Simulation summary

According to DD-r2SCANH, LaSi2NbO8 (I-4m2) has a theoretical smallest direct gap of 4.628 eV. According to r2SCAN meta-GGA, Hg2Zn4S5Se (R3m) (+2% biaxial strain in the (0001) plane, other dimensions held) has a theoretical smallest direct gap of 0.909 eV.